(110) tetragonal tricobalt boride surface [#82]
functional: RPBE
remark: on (110), next to Co
dissociative chemisorption energy of H2O with fragments on neighbouring sites at the RPBE level: -0.34 eV

Zr3Au2C2 [R-3m], (0001) surface
functional: RPBE
remark: on (0001), O next to Au, H to Au and Zr
dissociative chemisorption energy of H2O with fragments on neighbouring sites at the RPBE level: 0.85 eV

(0001) trigonal Hg6 N8 Zr13 surface [#164]
functional: RPBE
remark: on (0001), next to Hg
dissociative chemisorption energy of H2O with fragments on neighbouring sites at the RPBE level: 1.05 eV

(112) tetragonal Au1 Ca1 Co1 Pt4 Sn1 surface [#123]
functional: RPBE
remark: on (112), O next to Au and Ca, H to Pt
dissociative chemisorption energy of H2O with fragments on neighbouring sites at the RPBE level: -0.12 eV